Computed values

Compound, Symmetry, System, Method, Remark, Result
AgBC₄As₄, #215, -, PBEsol, -, optical transition energy (median) 3.617 eV
GaAlCs₂C₄O₁₂, #2, "+2% strain along [100], no Poisson relaxation", PBEsol, -, optical transition energy (median) 11.92 eV; E_strain 2.067 meV per atom; uniaxial stress σ (positive in tension) 2.878 GPa
AlCuS₂, #194, -, r2SCAN, -, optical transition energy (median) 6.402 eV
AlGa₄In₃P₈, #6, -, TASK, -, optical transition energy (median) 5.433 eV
BeNa₂GeAs₂, #156, -, AK13, -, optical transition energy (median) 4.739 eV
BiF₃, #194, at 2.5 GPa, PBEsol, -, optical transition energy (median) 7.596 eV
Na₂O, #62, -, r2SCAN, -, optical transition energy (median) 7.585 eV
ZrHfSi₂C₄, #156, -, MS2, -, optical transition energy (median) 3.635 eV
MoHgBa₂O₆, #225, -, r2SCAN, doubtful: two programs disagree under PBEsol, optical transition energy (median) 5.987 eV
AlCs₂H₄F, #123, -, r2SCAN, -, optical transition energy (median) 9.510 eV
SrN₆, #11, under uniaxial strain of +0.5% in the [100] direction, PBEsol, -, optical transition energy (median) 5.691 eV; E_strain 0.023 meV per atom; uniaxial stress σ (positive in tension) 0.331 GPa
SnZnHf2O6, R3, -, r2SCAN+rVV10, -, optical transition energy (median) 7.726 eV
chalcopyrite MgGeP₂, -, -, LAK, -, optical transition energy (median) 5.048 eV
HfSi3C4, Amm2, Pm order, GW (G0W0 from r2SCAN), -, optical transition energy (median) 6.395 eV
AlSCl, #160, under uniaxial strain of +1.6% in the [112̄0] direction, HSE06+BSE, -, optical transition energy (median) 7.693 eV
ZrHf₂SiS₈, #111, -, GAM, -, optical transition energy (median) 4.128 eV
CaGe₂O₅, #2, -, SCAN, -, optical transition energy (median) 10.51 eV
YCl₃, #59, -, r2SCAN+D3(BJ), -, optical transition energy (median) 9.049 eV
ordered Ga₀.₈Al₀.₂P, #119, at 6 GPa, PBEsol, -, optical transition energy (median) 4.665 eV
ZrSrTeO₆, #149, at 9 GPa, TPSS, -, optical transition energy (median) 9.233 eV
Li₄K₂SbAs, #25, +1.5% biaxial strain parallel to (001), PBEsol, -, optical transition energy (median) 3.348 eV; E_strain 1.520 meV per atom; direction-averaged in-plane stress σip (positive for tension) 0.702 GPa
Xe, Fm-3m, -, DD-r2SCANH, doubtful: the result may owe much to the strain of another method's geometry, optical transition energy (median) 14.06 eV
MoO₃-II, -, -1% biaxial strain parallel to (001), rev-vdW-DF2, -, optical transition energy (median) 5.158 eV; E_strain 1.996 meV per atom; direction-averaged in-plane stress σip (positive for tension) -2.458 GPa
Al₃InAs₃P, #38, applied [100]–[001] shear of +4.5%, r2SCAN, -, optical transition energy (median) 4.712 eV; E_strain 7.876 meV per atom; shear component of the stress tensor 2.383 GPa